Calculated properties

Compound	Space group	Case	Method	Remark	D(E) averaged from about 0.4 eV below to about 0.4 eV above E$_F$ [states/eV per atom]
hexagonal ScMn$_6$Sn$_6$	P6/mmm, no. 191	spin-paired calculation	optB86b-vdW	doubtful	1.645